PBEsol ΔSCF on r²SCAN+rVV10 geometries gives a surface Mo atom (bonded to H and 10 Mo, and to C of the adsorbate; level with the adsorbate-free surface's top heavy atom) beside intact adsorbed CH2 on clean Mo(110) (0.89 nm⁻² coverage) a core-level Mo 3d5/2 binding energy (from the Fermi level, calibrated to one measured line) of 227.85 eV and a core-level Mo 3d5/2 binding-energy shift (relative to the substrate's own line) of -0.04 eV.